Computed values

Within r²SCAN, Sr3ReO6 in P21/c is found to have a mean Bader basin volume (Sr) of 16.6 Å³, a mean Bader basin volume (Re) of 9.3 Å³ and a mean Bader basin volume (O) of 14.6 Å³. matlockite-type PrOCl was studied in r²SCAN, where its quadrupole coupling size (Cl) equals 0.695 MHz and its highest NQR line (Cl) equals 0.348 MHz.